HSE06+D3 run on C9H11ClN2O (P-1, no. 2) (remark: doubtful) finished: electron band mass = 4.57 mₑ